Task: estimate the HSE06 hybrid DFT result for Na4ThMo4O16 [I41/a].
Answer: calculated minimum direct band gap 5.42 eV, calculated band gap including spin-orbit coupling 5.40 eV and calculated minimum vertical band gap in the presence of SOC 5.40 eV

Q: What does r2SCAN meta-GGA give for Pd3Au3Zn2 [No. 189]?
A: The magnitude of e²qQ/h at the Zn site is 9.26 MHz and the Zn NQR frequency ν_NQR (highest line) is 2.78 MHz.

Task: estimate the r2SCAN meta-GGA result for Zr2Pt [No. 62].
Answer: zirconium 4d occupation number per atom 3.0, band center ε_4d − E_F of occupied Zr states -2.44 eV, platinum 5d occupation number per atom 8.7 and band center ε_5d − E_F of occupied Pt states -4.53 eV

Q: What does r2SCAN meta-GGA give for Ca5In2As [I4/mcm]?
A: The cell volume per atom is 30 Å^3/atom.

Q: What does r2SCAN meta-GGA give for Y4Rh2Au [No. 166]?
A: The electric field gradient V_zz at Rh is -1.08 ×10²¹ V/m² and the η of the EFG at Rh is 0.00.

Task: estimate the r2SCAN+rVV10 result for Y5ZnBi2 [No. 62].
Answer: PDOS(E_F) of yttrium 4d orbitals per eV per atom of Y 0.55, PDOS(E_F) of zinc 3d orbitals per eV per atom of Zn 0.010, PDOS(E_F) of bismuth 6s orbitals per eV per atom of Bi 0.004 and PDOS(E_F) of bismuth 6p orbitals per eV per atom of Bi 0.045

Task: estimate the r2SCAN+rVV10 result for K3BP2 [No. 15].
Answer: formation energy relative to the convex hull 0.0 meV per atom, crystal binding energy relative to isolated atoms 3.24 eV/atom and ρ_calc 1.86 g/cm^3
Experiment gives K3BP2 (monoclinic) a density of 1.802 g/cm³ (single crystal, X-ray density).

Task: estimate the r2SCAN+U result for BiFeCr2O8 [No. 12].
Answer: hole effective density of states (Nv) at room temperature 4.9e+19 per cm³, energy separation to the next valence band of the same spin 0.44 eV and ΔE to VB top of opposite spin 0.31 eV

Task: estimate the r2SCAN meta-GGA result for RuPd2Pt2 [No. 166].
Answer: PDOS(E_F) of ruthenium 4d orbitals per eV per atom of Ru 1.89, PDOS(E_F) of palladium 4d orbitals per eV per atom of Pd 1.24 and PDOS(E_F) of platinum 5d orbitals per eV per atom of Pt 1.24

Q: What does r2SCAN meta-GGA give for Ba2Pd6BiAs [No. 166]?
A: The bismuth 6p occupation number per atom is 3.7, the band center ε_6p − E_F of occupied Bi states is -3.22 eV, the arsenic 4s occupation number per atom is 1.5, the band center ε_4s − E_F of occupied As states is -12.25 eV, the arsenic 4p occupation number per atom is 3.7 and the band center ε_4p − E_F of occupied As states is -4.13 eV.

Q: What does r2SCAN meta-GGA give for ordered CaMg0.5Zn0.5 [No. 63]?
A: The PDOS(E_F) of calcium 3d orbitals per eV per atom of Ca is 0.74 and the PDOS(E_F) of zinc 3d orbitals per eV per atom of Zn is 0.005.

Task: estimate the r2SCAN+rVV10 result for Ba3La3MgSe8 [No. 166].
Answer: magnitude of e²qQ/h at the La site 24.9 MHz, La NQR frequency ν_NQR (highest line) 5.18 MHz, electric field gradient V_zz at Mg 0.05 ×10²¹ V/m², η of the EFG at Mg 0.00, magnitude of e²qQ/h at the Mg site 0.255 MHz and Mg NQR frequency ν_NQR (highest line) 0.077 MHz